First-principles data

r²SCAN run on orthorhombic intermetallic ZrNb2Rh5 in Pbam, #55 finished: Re(ε) at 633 nm = 4.0, imaginary permittivity ε″ at 633 nm = 31